compound	symmetry	case	theory	remark	formation energy [eV]
Zn4S3Se	Cm	neutral S vacancy (site 5 of 6), 32-atom cell, from the pure elements	r2SCAN+D3(BJ)-ATM	doubtful: it includes the strain energy of another functional's geometry	4.4
In3PAs2	P21	neutral arsenic-site vacancy (site 2 of 2), 24-atom cell, from the pure elements	DFT-HSE06	doubtful: it includes the strain energy of another functional's geometry	2.8
Mg2Ni3B	R-3m	neutral Ni vacancy, 24-atom cell, from the pure elements	mBEEF	doubtful: it includes the strain energy of another functional's geometry	1.9
Ag2MnGeTe4	I-42m	neutral manganese interstitial, 32-atom cell, from the pure elements	SOGGA	doubtful: it includes the strain energy of another functional's geometry	0.8
Hf2TiTaN	P4/mmm	neutral Ta vacancy, 40-atom cell, from the pure elements	DFT-HSE06	doubtful: it includes the strain energy of another functional's geometry	1.9
Ba2TiRuO6	I4/mmm	neutral oxygen interstitial, 30-atom cell, from the pure elements	DFT-r2SCAN	-	2.2
La2NiIn10	I4/mmm	neutral indium antisite on the lanthanum site, 26-atom cell, from the pure elements	r2SCAN+SOC	doubtful	2.4
MnSnSb2O8	Cmmm	neutral tin antisite on the antimony site, 24-atom cell, from the pure elements	DFT-HSE06	not the ground state; doubtful: it includes the strain energy of another functional's geometry	-0.7
Bi2STeI2	-	neutral bismuth-site vacancy (next to 3 I, 2 S and 1 Te) in a sheet, 36-atom cell, from the pure elements	PET-OMat-S (machine-learned potential)	-	2.0
PdCu	R-3m	neutral C interstitial, 32-atom cell, Pd-rich	DFT-PBEsol	doubtful	1.7
Sc4WRu5	P4/mmm	neutral W-on-Ru antisite (site 1 of 3), 40-atom cell, from the pure elements	DFT-PBEsol	-	2.7
plutonium monoselenide	Pm-3m	neutral plutonium-site vacancy, 32-atom cell, Se-rich	PET-OMat-S (machine-learned potential)	-	-2.1
Ti2NbSi6	C222	neutral interstitial hydrogen, 36-atom cell, from the pure elements	DFT-HSE06	doubtful: it includes the strain energy of another functional's geometry	0.2
YV2Al4	I4/mmm	neutral yttrium-site vacancy, 28-atom cell, from the pure elements	SevenNet-0 (machine-learned potential)	-	2.2
ScNi4Cu	F-43m	neutral Sc vacancy, 24-atom cell, from the pure elements	MS2	doubtful: it includes the strain energy of another functional's geometry	5.3
Cr2RhN	P-6m2	neutral Cr vacancy, 36-atom cell, from the pure elements	DFT-HSE06	doubtful: it includes the strain energy of another functional's geometry	1.7
CaPd2SiP	I4mm	neutral silicon antisite on the palladium site, 25-atom cell, from the pure elements	TM	doubtful: it includes the strain energy of another functional's geometry	1.4
YRuRh2C	P4/mmm	neutral Y vacancy, 30-atom cell, from the pure elements	DFT-PBEsol	-	5.4
Sn3Ge7Si6	Cm	neutral tin-site vacancy (site 2 of 3), 32-atom cell, from the pure elements	r2SCAN+SOC	doubtful: it includes the strain energy of another functional's geometry	2.0
CdZn4SeTe4	Cm	neutral Te vacancy (site 4 of 4), 30-atom cell, from the pure elements	r2SCAN+SOC	doubtful: it includes the strain energy of another functional's geometry	3.3
Sr2Zn3InAl4	P-4m2	neutral zinc-site vacancy (4-fold site), 30-atom cell, from the pure elements	DFT-HSE06	doubtful: it includes the strain energy of another functional's geometry	1.2
Mn2ZnC	P63/mmc	neutral Mn vacancy, 32-atom cell, from the pure elements	DFT-PBEsol	-	2.0
Sc4Ga3Ge	Pmm2	neutral scandium-site vacancy (next to 5 Ga and 2 Ge), 32-atom cell, from the pure elements	DFT-PBEsol	-	3.1
Fe5Al3B2	P4/mbm	neutral Fe vacancy (4-fold site), 40-atom cell, from the pure elements	r2SCAN+rVV10	doubtful	1.0
YPdBC	P4/nmm	neutral palladium antisite on the yttrium site, 32-atom cell, from the pure elements	DFT-PBEsol	-	4.8
K2LiSb	Cmcm	neutral potassium-site vacancy, 32-atom cell, from the pure elements	DFT-HSE06	doubtful: it includes the strain energy of another functional's geometry	1.9
GeSi7	P1	neutral germanium antisite on the silicon site (site 5 of 14), 32-atom cell, Si-rich	DFT-HSE06	doubtful: it includes the strain energy of another functional's geometry	0.0
NiAgCu2	I4/mmm	neutral copper-site vacancy, 32-atom cell, from the pure elements	PET-OMat-S (machine-learned potential)	-	1.0
Sn5Ge7	P2	neutral tin-site vacancy (site 4 of 4), 24-atom cell, Sn-rich	DFT-r2SCAN	-	2.7
Hf2TiNi4Ge4	Immm	neutral Hf vacancy, 33-atom cell, from the pure elements	SevenNet-l3i5 (machine-learned potential)	-	2.8
SrPtO3	Cmcm	neutral platinum-site vacancy, 30-atom cell, from the pure elements	TM	doubtful: it includes the strain energy of another functional's geometry	3.9
IrRh4Al5	P4/mmm	neutral rhodium-site vacancy (site 1 of 2), 40-atom cell, from the pure elements	r2SCAN+SOC	-	2.3